First-principles data

When CH3 on an isolated monolayer of MoS2 (coverage 0.72 × 10¹⁴ cm⁻², molecular state) is calculated with r²SCAN+rVV10 (remark: the gap nearly closes, so it's sensitive to the cell and method), the shortest bond from adsorbate C to surface S is 1.79 Å and the largest change in C-H bond length on adsorption is 0.011 Å.